DFT-HSE06 run on wurtzite GaN [P63mc], nitrogen–aluminum complex (N_i–Al_Ga), charge +2, spin 1/2, about C1 symmetry, nucleus: N with 1 N at 1.18 Å and 2 Ga at 2.06 to 2.12 Å, 1.18 Å from the atom with the most spin finished: principal ¹⁴N hyperfine value (smallest in size) = -12.8 MHz, principal ¹⁴N hyperfine value (middle in size) = -16.0 MHz, principal ¹⁴N hyperfine value (largest in size) = 36.3 MHz, core-polarization part of the isotropic ¹⁴N hyperfine coupling = -14.8 MHz
RPBE-D3//r2SCAN+rVV10 run on hexamethyldisiloxane adsorbed on α-cristobalite SiO2(101) with 4.9 single silanols per nm², coverage 0.61 per nm², intact (remark: the same calculation in r2SCAN+rVV10 missed its lab check) finished: adsorption energy (negative if bound) = -0.80 eV
ωB97M-V/SMD//B3LYP-D4 with no outer waters run on [VCl2(H2O)4]+ in aqueous media, six-coordinate octahedral, total spin 1 finished: HOMO energy = -9.858 eV, LUMO energy (may be a diffuse state) = -1.078 eV, continuum solvation energy = -355.7 kJ/mol, dipole moment (about the center of mass) = 2.94 D
DFT-r2SCAN run on amorphous In-Ga-Zn oxide (In:Ga:Zn = 1:3:2), Ga atom (neighbours O at 1.85, 1.95, 2.05 and 2.07 Å; H at 1.55 Å; nearest metal Ga at 3.06 Å; 1.55 Å from the defect) at interstitial H (charge -1; as H on metal; nearest metals Ga at 1.5 Å, Zn at 2.6 Å, Ga at 3.0 Å, Ga at 3.0 Å and Ga at 3.1 Å) (remark: not checked against measurements; a learned potential made the glass; usually not the lowest form at this charge; without the cell's charged background, about 0.2 eV higher per unit of positive charge; with the core hole its sign may differ) finished: initial-state Ga 1s binding-energy shift (relative to its element's mean in the defect-free film) = -0.18 eV, initial-state Ga 1s binding-energy shift (relative to the same atom without the defect) = -0.76 eV
r2SCAN+rVV10 run on clean (0001) surface of the α polymorph of Al2O3, reaction SiMe3Cl → SiMe3* + Cl* (dissociative adsorption), 1.37 nm² supercell finished: zero-point correction to the activation barrier (from the adsorbed state) = -0.02 eV, zero-point correction to the transition-state energy (relative to the separated reactants) = -0.02 eV, zero-point correction to the adsorption energy before reaction = 0.00 eV, zero-point correction to the reaction energy (from the separated reactants to the product) = -0.01 eV
DFT-r2SCAN run on RuAl [Pm-3m], cleavage on the (211) plane, cut between atomic planes 1.22 Å apart, with Ru and Al outermost on both sides (remark: r2SCAN probably overstates the clean faces' magnetism) finished: traction (at a rigid opening of 0.15 Å) = 18.6 GPa, traction (at a rigid opening of 0.3 Å) = 29.1 GPa, traction (at a rigid opening of 0.45 Å) = 34.0 GPa, traction (at a rigid opening of 0.6 Å) = 35.2 GPa, traction (at a rigid opening of 0.8 Å) = 33.5 GPa, traction (at a rigid opening of 1.05 Å) = 28.8 GPa
PBEsol on r2SCAN geometries run on substitutional Si on the Ti site in amorphous Ti42C17N41, average over sites (remark: not checked against measurements; a learned potential made the glass) finished: substitution energy (against bulk Si and bulk Ti) = 2.34 eV
ωB97M-V//ωB97X-D3(BJ) run on gas-phase dissociative ionization e⁻ + AlCpCl2 → AlCpCl + Cl⁺ + 2 e⁻ (remark: not checked against measurements) finished: thermochemical threshold energy at 0 K = 17.90 eV